Calculated properties

r2SCAN meta-GGA gives H_i in an Ru(0001)/a-Al2O3/Ru(0001) stack (3.1 Å inside the electrode from interface 1, 10.5×10¹³ per cm²) (remark: one site in one model) a shortest bond distance from the H atom, to a neighboring Ru of 1.91 Å and a Bader effective charge of the H atom (negative = electrons gained) of -0.24 e.